Calculated properties

crystal & system & functional & remark & energy relative to the polar form [meV per 4-atom cell] \\
\hline
single-layer SnS with the SnS structure & in a form with no polar shift, on its own relaxed lattice & r2SCAN+rVV10 & not checked against measurements & 45.66 \\
1L-GeS in the SnS-type phase & at -1% biaxial strain, in a form with the cell's two metals shifted opposite ways, on the polar form's lattice & r2SCAN+rVV10 & not checked against measurements; the gap closes away from the polar form, so it's sensitive to the k-mesh & 253.24 \\
1L-GeSe in the SnS-type phase & at -2% strain along the armchair axis with the other axis held, in a form with no polar shift, on the polar form's lattice & r2SCAN+rVV10 & not checked against measurements; the gap closes away from the polar form, so it's sensitive to the k-mesh & 449.90 \\
1L-SnTe in the SnS-type phase & at +4% strain along the zigzag axis with the other axis held, in a form with no polar shift, on the polar form's lattice & LDA & not checked against measurements; the polar form is unstable & 0.14 \\